Ca4Bi6O13 [Amm2] | r²SCAN | average Bader volume of Ca: 12.0 Å³ | average Bader volume of Bi: 21.2 Å³ | average Bader volume of O: 15.3 Å³